Computed values

Q: What does B2GP-PLYP-D3(BJ)//ωB97X-D3(BJ) give for the gas-phase dissociative electron attachment e⁻ + CuHCl → CuCl + H⁻ (remark: not checked against measurements)?
A: The thermochemical onset at 0 K is 0.32 eV.